First-principles data

At the r²SCAN+rVV10 level, the band of the Hf-O stretch of OH bonded to Al and Hf (mixed with the Al-O stretch of OH bonded to Al and Hf; one mode per cell) at the reacting site after the step Hf-O-H* + AlMe3 → Hf-O-AlMe2* + CH4 (earlier: HfCl4 binds at O-H and loses Cl as HCl, then H2O replaces the grafted group's Cl with OH, releasing HCl (three times)) on α-cristobalite SiO2(101) surface with 4.9 single silanol groups per nm² (1.6 nm² cell) (remark: the product may have lower forms) shows a mean length of the stretching bonds of 2.072 Å, a Cartesian force constant between the bond's two atoms (along the bond) of 11.3 eV/Å² and a share of the named motion in the band of 35 %. According to r2SCAN, the H interstitial in tetragonal SrTiO3 (space group No. 140) (charge +1, C1 but nearly C2v symmetry, local vibrational mode: the 2nd highest of 2, a bend or wag of H across its bond to O) (remark: the perfect host has unstable modes in r2SCAN) has a share of the mode's kinetic energy (on the defect's H) of 0.97 and an angle of the motion from the c axis (for the defect's H) of 3 degrees.